Task: estimate the GGA-PBEsol result for GaAl5As6 (Pmm2) (+2.4% biaxial strain in the (001) plane, other dimensions held).
Answer: lowest optical phonon at the zone centre (negative if imaginary) 63.34 cm⁻¹

In experiments on unstrained SiC (4H, P63mc), the hole mass is 1 m_e (300 K).
Q: What does r²SCAN give for 15R-SiC (R3m) (-0.8% uniaxial strain along [1-100])?
A: The hole mass (harmonic mean over directions) is 0.705 m_e, the energy relative to the unstrained cell is 1.062 meV/atom and the uniaxial stress, positive in tension is -4.046 GPa.

Q: What does optPBE-vdW give for tetragonal CoPd₂Rh₂ (No. 139)?
A: The density of states within about 0.2 eV of the Fermi level is 1.733 states/eV per atom, the spin polarisation near the Fermi level is 8.30 % and the largest spin moment on one atom is 1.792 μB.

Task: estimate the r2SCAN+D3(BJ) result for rhombohedral HfSe₆Sn₂ (No. 148) (biaxial ε∥ = +2%, (0001) plane).
Answer: energy relative to the unstrained cell 7.825 meV/atom and mean in-plane stress, positive in tension 2.315 GPa

Task: estimate the optB88-vdW result for orthorhombic Ir₇Pt (No. 42) (under uniaxial strain of +3% in the [001] direction).
Answer: theoretical band gap 0.0 eV

Q: What does r²SCAN give for HfMnIrGe (F-43m)?
A: The hole mass (harmonic mean over directions) is 0.282 m_e, the shear modulus (Hill average) is 91.13 GPa, the Young's modulus (Hill average) is 240.3 GPa, the elastic constant C11 is 355.6 GPa and the elastic constant C12 is 153.3 GPa.

Q: What does DFT-LDA give for Ni3AgSb2Bi (Cm) (+1.5% uniaxial strain along [001])?
A: The density of states within about 0.2 eV of the Fermi level is 0.457 states/eV per atom.

Q: What does M08-HX give for BeHgPbSe4 (C2)?
A: The theoretical band gap is 2.9 eV.